Calculated properties

[ωB97M-V/SMD//B3LYP-D4 with no outer waters] aqueous [Cu(C2H8N2)(H2O)3]²⁺, square pyramidal, doublet, ligand bound by 2 amine N; ligand, in any protonation state: ethylenediamine: net atomic charge of copper from intrinsic atomic orbitals = 1.38 e, intrinsic atomic orbital charge on the ethylenediamine ligand = 0.38 e, average IAO charge per water ligand = 0.08 e, net atomic charge of the most positive H from IAO population analysis = 0.441 e, unpaired spin population on the Cu atom = 0.70
[r²SCAN with HSE06 band edges] B1 N1 (F-43m), N-site P, under the most favourable growth conditions for the dopant, Δμ_P = 0 eV and Δμ_N = -1.67 eV relative to the elemental phases (remark: not converged with the cell's size; not checked against measurements): formation energy (charge +1, Fermi level at VBM) = 4.76 eV, formation energy (charge 0, Fermi level at VBM) = 5.47 eV, midgap formation energy = 5.47 eV
[DD-PBE0 on HSE06 geometries] wurtzite ZnO, Zn-site Si next to the Zn vacancy, charge +1, spin 1/2, about C1 symmetry, nucleus: Zn with 4 O at 1.94 to 2.00 Å, 2.0 Å from the atom with the most spin, the higher in isotropic coupling's size of 2 such: CQ(⁶⁷Zn) = 16.7 MHz, Voronoi atomic spin population ρ = 0.006 electrons
[HSE06-D3(BJ) on r²SCAN+rVV10 geometries] antiparallel bilayer of SnS2 on GaSe midway between AbbA BaC and AbbA CbA stacking, stacking written from the bottom layer up, anion sites capitalized, lattice mismatch fully accommodated by strain (remark: not checked against measurements; sensitive to the layer spacing, which this method didn't relax): ΔE_stack w.r.t. AbbA BaC = 21.71 meV per unit cell
[ωB97M-V//ωB97X-D3(BJ)] loss of Br⁻ from CF2BrI on gas-phase electron attachment to leave neutral CF2I (remark: not checked against measurements): thermodynamic energy threshold E_thr at 0 K = -0.57 eV
[ωB97M-V//r²SCAN+rVV10] Cl/Si(001)-(2×1), reaction GeH4(g) + Cl* → H* + GeH3Cl(g) (exchange with a surface group; the two bonds swap partners) at a surface Ge atom next to Ge, A = 2.36 nm² per surface cell (remark: not checked against measurements): Ea (relative to the adsorbed state) = 1.42 eV, energy of the transition state above the separated reactants = 1.25 eV, reverse barrier height with respect to the products in their adsorbed state = 1.40 eV, energetic span δE, max(Ej − Ei) with state j after state i, desorption included = 1.42 eV
[ωB97X-D3(BJ)] reactant complex of the gas-phase protolysis Cu(iPr-amd) + HCOOH → Cu(HCOO) + HiPr-amd, singlet; HiPr-amd: N,N'-diisopropylacetamidine, iPr-amd: N,N'-diisopropylacetamidinate: scissile Cu–N bond distance = 1.84 Å, Mayer bond index of the Cu-N bond that the reaction cleaves = 0.83, scissile H–O bond distance = 0.98 Å, Mayer bond index of the H-O bond that the reaction cleaves = 0.90, r(Cu–O) for the bond made in the reaction = 1.93 Å, MBO of the Cu–O bond that forms in the reaction = 0.45
[r²SCAN-D4/SMD//B3LYP-D4] the aqueous cleavage of the Ge-O bond of Ge(OH)F2-OGe(OH)3 (a cluster model of GeO2) by HF with H3O⁺, 3 further explicit waters, etchant at 1 mol/L, its parts already together, associative path (remark: this method missed its lab check): product-complex free energy at 25 °C, referenced to the free reactants = -5.4 kJ mol⁻¹
[transition-state theory on HSE06-D3(BJ)//r²SCAN+rVV10 with a CCSD(T) cluster correction] Si(111):CH3 (one CH3 bound to each first-layer Si), etch step (*Si)3Si(CH3) + H2O(g) + H2O(g) → (*Si)3Si(OH) + CH4(g) + H2O(g) (H2O replacing CH3, with a second H2O as the proton's relay), simulation cell of 1.15 nm² (remark: r2SCAN+rVV10 missed its lab check on barriers): log10 of the rate constant in s⁻¹ for reaction from the adsorbed state at 25 °C = -52.0, log10 of the rate constant in s⁻¹ for reaction from the adsorbed state at 250 °C = -26.3, log10 of the rate constant in s⁻¹ for reaction from the adsorbed state at 600 °C = -12.7
[ωB97M-V//ωB97X-D3(BJ)] gaseous Zn(iPr)2, name: diisopropylzinc (remark: not checked against measurements; the ion is at best metastable): EA (adiabatic) = -0.38 eV, negative-ion vertical detachment energy = 0.27 eV
[PBEsol + transition-state theory with r²SCAN vibrations] Co1 Si2 (Fm-3m), off-stoichiometric, +0.2 at.% Co (remark: the same calculation in r2SCAN missed its lab check on diffusion in compounds; a lower path may exist): -d ln D/d(1/kBT) at 300 °C, D being the net-transport (not tracer) diffusivity of Si = 3.95 eV
[a mean-field microkinetic model on rev-vdW-DF2 (worse than guessing on published processes)] thermal ALD of Co on Co(0001) from CoCl2, then NH3, then H2, doses: 10 Pa for 2 s then 100 Pa for 10 s then 100 Pa for 10 s, with 5 s purges (remark: this model missed its lab check; growth may be false or begin too cold, as the functionals may put it too far downhill; the precursor would condense; the film may be impure; near this end, growth may be false, as a reactant would probably just condense): onset temperature of the ALD window in a scan from 50 to 400 °C = 175 °C
[rev-vdW-DF2] SiCl adsorbed on Mo/Si-terminated tetragonal MoSi2(110): shortest silicon-silicon bond from adsorbate to surface = 2.26 Å, d(Si_ads–Mo_surf), shortest = 2.83 Å, silicon–chlorine bond length in the adsorbate = 2.08 Å
[r²SCAN+rVV10] clean AlAs(110), reaction In (adatom) + Al (top layer) → In (top layer) + Al (adatom) (incorporation of an adatom), 1.36 nm² cell (remark: not checked against measurements): ΔE of incorporation (negative = energetically favorable) = 1.00 eV
[r²SCAN on r²SCAN+rVV10 geometries] Al(111) (clean surface), surface Al atom (bonded to 6 Al, and to Cl of the adsorbate; 0.3 Å above the adsorbate-free surface's top heavy atom) beside the adsorbed product of the step MoOCl4 → MoOCl3* + Cl*, surface coverage 0.91 nm⁻² (remark: the product may have lower forms): initial-state Bader charge of Al (no core hole) = 0.81 e, final-state Bader charge of Al, including the core-hole charge = -0.45 e
[scalar-relativistic ωB97M-V] an isolated pair of neutral Ar and Os atoms, lowest electronic state found, relative to the separate atoms (remark: not checked against measurements; lacks spin-orbit coupling, which matters here): interatomic potential energy U(r) at r = 1.6 Å = 11.50 eV, interatomic potential energy U(r) at r = 1.8 Å = 5.176 eV, interatomic potential energy U(r) at r = 2 Å = 2.517 eV, interatomic potential energy U(r) at r = 2.2 Å = 1.537 eV, interatomic potential energy U(r) at r = 2.4 Å = 0.875 eV, interatomic potential energy U(r) at r = 2.6 Å = 0.516 eV